Simulation summary

formula & symmetry & case & functional & workfunction [eV] \\
\hline
Co4Si & I4/m & (110) surface plane, terminated by Si over Co & r2SCAN & 4.9 \\
MnPt2Cu & P4/mmm & (100) surface plane, terminated by PtCu over MnPt & r2SCAN & 5.0 \\
MgIn8 & I4/mmm & (100) surface plane, terminated by a half layer of MgIn2 over 3 In & r2SCAN & 3.9 \\
CaLaPtCu & Amm2 & (011) surface plane, terminated by La over Cu & r2SCAN & 2.4 \\
NbRh3 & Pm-3m & (100) surface, ending in NbRh over 2 Rh & r2SCAN & 4.8 \\
Ta3Cr3C & Fd-3m & (100) surface plane, terminated by 2 Cr over Ta & r2SCAN & 4.3 \\
LaNiSb & P63/mmc & (0001) surface plane, terminated by La over NiSb & r2SCAN & 2.9 \\
Ba2BiZrO6 & P-1 & (010) surface, ending in half a plane of Bi over O & r2SCAN & 3.0 \\
La5Si4 & P41212 & (001) surface plane, terminated by Si over La & r2SCAN & 2.8 \\
hexagonal Fe3Sn & - & (10-10) surface plane, terminated by Sn over Fe & r2SCAN & 4.5 \\
Ni2MnGa & Fm-3m & (111) surface, ending in half a plane of Ni over Mn & r2SCAN & 4.2 \\
RbSb2 & C2/m & (20-1) surface plane, terminated by Sb over Sb and Rb & r2SCAN+rVV10 & 3.9 \\